Simulation summary

## YSc₂In₂N₅ [Immm]
PBEsol results
unit-cell edge length a: 3.288 angstrom
cell length b: 4.674 angstrom
c: 16.15 angstrom
density ρ: 6.403 g/cc
average nearest-neighbour interatomic distance: 2.276 angstrom
minimum first-shell distance around N: 2.240 angstrom

## Mg₃ZnSn₂O₈ [R-3m]
rigid-ion Morse (force field) results
polycrystalline shear modulus in the Voigt-Reuss-Hill approximation: 49.22 GPa
VRH-averaged elastic modulus E: 133.1 GPa
C11: 249.6 GPa
C12: 113.6 GPa
C13: 87.99 GPa
C33: 276.2 GPa